crystal  case  theory  remark  result
amorphous In-Ga oxide (In:Ga = 2:1)  O atom (bonded to 4 In; 2.10 Å from the defect) at an O vacancy (charge +2; the missing O was bonded to 4 In; nearest metals In at 2.2 Å, In at 2.3 Å, In at 2.3 Å, In at 2.5 Å and In at 3.6 Å)  HSE06 on r²SCAN geometries  such values missed their lab check; a learned potential made the glass  C_Q(¹⁷O) -1.78 MHz
amorphous In-Ga mixed oxide with a molar In-to-Ga ratio of 1:5  O atom (bonded to 1 In and 2 Ga; 3.83 Å from the defect) at an O vacancy holding two H (charge 0; as two H on metals; the missing O was bonded to 3 Ga; nearest metals Ga at 2.0 Å, Ga at 2.1 Å, Ga at 2.5 Å, Ga at 3.4 Å and In at 3.5 Å)  r²SCAN  such values missed their lab check; a learned potential made the glass  C_Q(¹⁷O) 4.86 MHz; η (EFG) 0.25
amorphous Ga-Zn oxide (Ga:Zn = 1:5)  O atom (bonded to 4 Zn at 1.94 to 2.09 Å), defect-free, quenched sample 6  LAK on r²SCAN geometries  such values missed their lab check; a learned potential made the glass  C_Q(¹⁷O) 1.77 MHz
a-In–Ga–Zn–O with cation ratio In:Ga:Zn = 1:3:6  O atom (bonded to 1 In, 1 Ga and 1 Zn at 1.83 to 2.10 Å), non-defective cell, melt-quench realization 7  r²SCAN with semicore states  such values missed their lab check; a learned potential made the glass; the sign means little, as η is near 1  C_Q(¹⁷O) 4.11 MHz
amorphous Ga-Zn oxide (Ga:Zn = 5:1)  O atom (bonded to 3 Ga; 3.36 Å from the defect) at an O vacancy (charge +2; the missing O was bonded to 3 Ga; nearest metals Ga at 1.8 Å, Ga at 1.9 Å, Ga at 2.6 Å, Ga at 3.2 Å and Ga at 3.3 Å)  LAK on r²SCAN geometries  such values missed their lab check; a learned potential made the glass; includes a lasting rearrangement of the glass  C_Q(¹⁷O) 4.91 MHz
amorphous Ga-Zn mixed oxide with a molar Ga-to-Zn ratio of 1:2  O atom (bonded to 4 Zn; 2.48 Å from the defect) at an O vacancy (charge +2; the missing O was bonded to 4 Zn; nearest metals Zn at 1.9 Å, Zn at 2.1 Å, Zn at 2.4 Å, Zn at 3.0 Å and Zn at 3.3 Å)  r²SCAN  such values missed their lab check; a learned potential made the glass  C_Q(¹⁷O) -1.70 MHz; η (EFG) 0.58
amorphous Ga-Zn mixed oxide with a molar Ga-to-Zn ratio of 2:1  O atom (bonded to 2 Ga and 1 Zn; 2.43 Å from the defect) at an O vacancy with one H 2.0 Å away (charge -1; as H on metal; the missing O was bonded to 2 Ga and 2 Zn; the metals nearest to the vacant site are Ga at 1.5 Å, Zn at 1.6 Å, Ga at 2.0 Å, Zn at 2.7 Å and Zn at 2.8 Å)  r²SCAN  such values missed their lab check; a learned potential made the glass; metals trap two of the electrons  C_Q(¹⁷O) -2.73 MHz; η (EFG) 0.89
amorphous In-Ga oxide (In:Ga = 1:2)  O atom (bonded to 3 In and 1 Ga; to 2 In and 1 Ga without the defect; 2.42 Å from the defect) at interstitial H (charge -1; as a hydroxyl; nearest metals Ga at 2.3 Å, Ga at 2.5 Å, In at 2.5 Å, Ga at 2.9 Å and In at 3.0 Å)  r²SCAN  such values missed their lab check; a learned potential made the glass; metals trap two of the electrons, and in HSE06 such forms are almost never as stable as charge +1; includes a lasting rearrangement of the glass  C_Q(¹⁷O) -3.99 MHz; η (EFG) 0.46
am-Ga₂O₃  O atom (bonded to 3 Ga at 1.82 to 2.09 Å) (the lower in coupling of 2 such), non-defective cell, melt-quench realization 6  r²SCAN with semicore states  such values missed their lab check; a learned potential made the glass  C_Q(¹⁷O) 4.41 MHz
amorphous In-Zn oxide (In:Zn = 2:1)  O atom (bonded to 2 In and 2 Zn; 2.91 Å from the defect) at an O vacancy (charge +2; the missing O was bonded to 3 In and 1 Zn; nearest metals In at 2.0 Å, Zn at 2.4 Å, In at 2.5 Å, In at 2.6 Å and Zn at 3.2 Å)  r²SCAN  such values missed their lab check; a learned potential made the glass; the sign means little, as η is near 1  C_Q(¹⁷O) 1.94 MHz; η (EFG) 0.94
amorphous In-Zn oxide (In:Zn = 1:5)  O atom (bonded to 1 In and 3 Zn; to 1 In and 4 Zn without the defect; 2.87 Å from the defect) at an O vacancy holding one H (charge +1; as H on metal; the missing O was bonded to 1 In and 3 Zn; nearest metals Zn at 2.0 Å, Zn at 2.2 Å, In at 2.6 Å, Zn at 2.7 Å and Zn at 3.2 Å)  r²SCAN  such values missed their lab check; a learned potential made the glass  C_Q(¹⁷O) -4.27 MHz; η (EFG) 0.14
amorphous In-Ga-Zn oxide (In:Ga:Zn = 2:3:1)  O atom (bonded to 1 In, 1 Ga and 1 Zn at 1.84 to 2.06 Å), defect-free, quenched sample 4  r²SCAN with semicore states  such values missed their lab check; a learned potential made the glass  C_Q(¹⁷O) 5.59 MHz
amorphous In-Ga-Zn oxide (In:Ga:Zn = 3:1:1)  O atom (bonded to 1 In, 2 Ga and 1 Zn; to 1 In and 2 Ga without the defect; 2.42 Å from the defect) at an O vacancy holding two H (charge 0; as two H on metals; the missing O was bonded to 2 In and 1 Ga; nearest metals In at 1.8 Å, Ga at 2.0 Å, In at 2.9 Å, Zn at 3.1 Å and In at 3.3 Å)  HSE06 on r²SCAN geometries  such values missed their lab check; a learned potential made the glass; includes a lasting rearrangement of the glass  C_Q(¹⁷O) 4.08 MHz
a-In–Ga–Zn–O with cation ratio In:Ga:Zn = 2:1:3  O atom (bonded to 2 In and 1 Ga; 3.51 Å from the defect) at an O vacancy with one H 3.6 Å away (charge -1; as H on metal; the missing O was bonded to 1 In, 2 Ga and 1 Zn; the metals nearest to the vacant site are Ga at 1.3 Å, In at 1.7 Å, Zn at 2.7 Å, Ga at 3.1 Å and Zn at 3.3 Å)  HSE06 on r²SCAN geometries  such values missed their lab check; a learned potential made the glass; metals trap two of the electrons, and in HSE06 such forms are almost never as stable as charge +1  C_Q(¹⁷O) 4.60 MHz
amorphous In-Zn mixed oxide with a molar In-to-Zn ratio of 1:3  O atom (bonded to 3 In and 1 Zn; 3.01 Å from the defect) at an O vacancy (charge 0; the missing O was bonded to 2 In and 1 Zn; nearest metals In at 2.0 Å, In at 2.1 Å, Zn at 2.6 Å, Zn at 2.8 Å and Zn at 3.4 Å)  HSE06 on r²SCAN geometries  such values missed their lab check; a learned potential made the glass; it may ionize in a larger cell  C_Q(¹⁷O) -1.70 MHz
a-In–Ga–Zn–O with cation ratio In:Ga:Zn = 3:2:1  O atom (bonded to 4 In; 3.24 Å from the defect) at interstitial H (charge +1; as a hydroxyl; nearest metals Ga at 2.4 Å, Ga at 2.6 Å, Ga at 2.6 Å, In at 2.6 Å and In at 2.9 Å)  LAK on r²SCAN geometries  such values missed their lab check; a learned potential made the glass  C_Q(¹⁷O) 3.49 MHz
reduced-density amorphous InGaZnO₄ (ρ = 5.53 g cm⁻³)  O atom (bonded to 2 In and 1 Zn; 3.62 Å from the defect) at an O vacancy (charge 0; the missing O was bonded to 2 In and 2 Ga; nearest metals Ga at 1.8 Å, In at 1.9 Å, Ga at 2.4 Å, In at 2.6 Å and Ga at 3.4 Å)  LAK on r²SCAN geometries  such values missed their lab check; a learned potential made the glass  C_Q(¹⁷O) 4.88 MHz
amorphous In-Zn mixed oxide with a molar In-to-Zn ratio of 5:1  O atom (bonded to 2 In and 2 Zn; to 3 In and 1 Zn without the defect; 3.65 Å from the defect) at interstitial H (charge -1; as a hydroxyl; nearest metals In at 2.6 Å, In at 2.7 Å, In at 2.7 Å, In at 3.0 Å and In at 3.1 Å)  HSE06 on r²SCAN geometries  such values missed their lab check; a learned potential made the glass; it may ionize in a larger cell; metals trap two of the electrons, and in HSE06 such forms are almost never as stable as charge +1; includes a lasting rearrangement of the glass  C_Q(¹⁷O) 2.06 MHz
amorphous Ga-Zn mixed oxide with a molar Ga-to-Zn ratio of 1:1  O atom (bonded to 2 Ga and 1 Zn; to 2 Ga and 2 Zn without the defect; 2.81 Å from the defect) at an O vacancy holding one H (charge +1; as H on metal; the missing O was bonded to 1 Ga and 2 Zn; nearest metals Zn at 1.7 Å, Zn at 2.0 Å, Ga at 2.9 Å, Ga at 3.0 Å and Ga at 3.4 Å)  r²SCAN  such values missed their lab check; a learned potential made the glass  C_Q(¹⁷O) -6.03 MHz; η (EFG) 0.43
a-In–Ga–Zn–O with cation ratio In:Ga:Zn = 1:4:1  O atom (bonded to 1 In, 2 Ga and 1 Zn; 3.84 Å from the defect) at an O vacancy (charge +2; the missing O was bonded to 1 Ga and 2 Zn; nearest metals Ga at 2.2 Å, Zn at 2.4 Å, Zn at 2.6 Å, Ga at 3.2 Å and Ga at 3.5 Å)  HSE06 on r²SCAN geometries  such values missed their lab check; a learned potential made the glass; includes a lasting rearrangement of the glass  C_Q(¹⁷O) 3.10 MHz
amorphous In-Ga-Zn oxide (In:Ga:Zn = 4:1:1)  O atom (bonded to 3 In; 3.68 Å from the defect) at interstitial H (charge +1; as a hydroxyl; nearest metals Zn at 2.4 Å, Zn at 2.5 Å, In at 2.6 Å, Ga at 2.6 Å and Ga at 2.8 Å)  HSE06 on r²SCAN geometries  such values missed their lab check; a learned potential made the glass  C_Q(¹⁷O) 6.29 MHz
a-In–Ga–Zn–O with cation ratio In:Ga:Zn = 1:1:2  O atom (bonded to 1 Ga and 2 Zn; 3.66 Å from the defect) at interstitial H (charge -1; as a hydroxyl; nearest metals Zn at 2.5 Å, Ga at 2.5 Å, Zn at 2.6 Å, Ga at 2.7 Å and Zn at 2.8 Å)  HSE06 on r²SCAN geometries  such values missed their lab check; a learned potential made the glass; metals trap two of the electrons, and in HSE06 such forms are almost never as stable as charge +1; includes a lasting rearrangement of the glass  C_Q(¹⁷O) 4.94 MHz
amorphous In-Zn mixed oxide with a molar In-to-Zn ratio of 1:2  O atom (bonded to 3 In; 3.75 Å from the defect) at interstitial H (charge -1; as a hydroxyl; nearest metals Zn at 2.4 Å, Zn at 2.5 Å, Zn at 2.5 Å, Zn at 2.5 Å and In at 3.1 Å)  LAK on r²SCAN geometries  such values missed their lab check; a learned potential made the glass; it may ionize in a larger cell; metals trap two of the electrons, and in HSE06 such forms are almost never as stable as charge +1; includes a lasting rearrangement of the glass  C_Q(¹⁷O) 3.00 MHz